First-principles data

V5BGe3 (space group P63/mcm) / MGGAC / density of states N(E) averaged over approximately EF ± 0.4 eV 0.678 states/eV per atom
Fe2P2O7 (iron(II) pyrophosphate) (space group P21/c), neutral point defect O_{i}, 44-atom cell / HSE / calculated energy gap between occupied and unoccupied states 1.060 eV / M_tot per cell 34 μB / maximum site-projected spin moment 4.116 μB